bare Si(100), with buckled dimers (p(2×2)), band of the N-C stretch of CH2 bonded to C and N (mixed with the N-C stretch of CH3 bonded to N; the higher in wavenumber of 2 such; 2 modes per cell) at the reacting site after the step Hf(NEtMe)4 → Hf(NEtMe)3* + NEtMe*, 1.2 nm² cell | DFT (PBEsol) (remark: the product may have lower forms) | mean internuclear distance r of the bonds taking part in the stretch 1.450 Å
α-cristobalite SiO2(101) with a single-silanol density of 4.9 nm⁻², band of the Si-O stretch of OH bonded to Si (mixed with the motion of the slab's own bonds; one mode per cell) at the reacting site before the step O-SiH3* + H2O → O-SiH2(OH)* + H2 (earlier: SiH3(NiPr2) binds at O-H and loses NiPr2 as HNiPr2), 1.6 nm² cell | rev-vdW-DF2 | mean internuclear distance r of the bonds taking part in the stretch 1.642 Å
β-Si3N4(0001) with surface densities of 6.0 nm⁻² for NH2 and 6.0 nm⁻² for NH, band of the Si-N stretch of NH2 bonded to Si (mixed with the motion of the slab's own bonds; one mode per cell) at the reacting site after the step N-H* + Hf(NEtMe)4 → N-Hf(NEtMe)3* + HNEtMe, 1.5 nm² cell | DFT (PBEsol) (remark: the product may have lower forms) | mean internuclear distance r of the bonds taking part in the stretch 1.716 Å
(-111) facet of monoclinic HfO2 hydroxylated to 2.3 terminal and 2.3 bridging OH sites per nm², band of the O-H stretch of OH bonded to Hf (one mode per cell) at the reacting site before the step O-H* + ZnEt2 → O-ZnEt* + C2H6, 1.3 nm² cell | DFT (PBEsol) | mean internuclear distance r of the bonds taking part in the stretch 0.972 Å
hydroxylated alpha-Al2O3 (0001) carrying 15.3 × 10¹⁴ bridging OH/cm², band of the O-H stretch of OH bonded to two Al (one mode per cell) at the reacting site after the step O-H* + O-MoF5* → (O)2MoF4* + HF (earlier: MoF6 binds at O-H and loses F as HF), 1.4 nm² cell | r²SCAN+rVV10 (remark: the product may have lower forms) | mean internuclear distance r of the bonds taking part in the stretch 0.960 Å | interatomic force constant along the bond axis, from the Cartesian Hessian 49.9 eV/Å²
otherwise H-covered 4H-SiC(000-1) with bilayer steps, band of the C-H stretch of CH bonded to three Si (one mode per cell) at the reacting site after the step SiH4(g) → SiH3* + H* (at an atom of a step's edge and the lower terrace's nearest (bare Si and bare C); with very narrow terraces), 2.6 nm² cell | DFT (PBEsol) (remark: the product may have lower forms) | mean internuclear distance r of the bonds taking part in the stretch 1.111 Å
Mo(110) with no preadsorbed species, band of the antisymmetric Mo-N stretch of NH2 bonded to two Mo (one mode per cell) at the reacting site after the step NH3 → NH2* + H* (NH3 dissociates at a bond to H), 1.1 nm² cell | DFT (PBEsol) (remark: the product may have lower forms) | mean internuclear distance r of the bonds taking part in the stretch 2.154 Å
otherwise H-covered Ge(110), band of the Ge-H stretch of GeH bonded to three Ge (3 modes per cell) at the reacting site after the step H2S(g) → SH* + H* (at two bonded surface atoms (bare Ge and bare Ge)), 1.4 nm² cell | r²SCAN+rVV10 (remark: the product may have lower forms) | mean internuclear distance r of the bonds taking part in the stretch 1.542 Å | interatomic force constant along the bond axis, from the Cartesian Hessian 14.9 eV/Å²